With DFT (r2SCAN), we obtain for La_Mg in magnesium oxide (charge state +1) a La-O bond length (6 nearest O atoms) of 2.28 angstrom and a La–O stretching force constant for the 6 nearest O neighbors of 8.2 eV/Å². Calculations on La_Hf in m-hafnium oxide (charge state -1) with DFT (PBEsol) yield a nearest-neighbor La–O distance of 2.21 angstrom, a La–O stretching force constant for the nearest O atom of 8.2 eV/Å², a 2nd shortest La-O interatomic distance around La of 2.24 angstrom, a radial La–O force constant k_r (2nd closest neighbouring O atom) of 6.8 eV/Å², a distance between La and its 3rd closest O neighbor of 2.29 angstrom and a La–O stretching force constant for the 3rd nearest O atom of 6.6 eV/Å².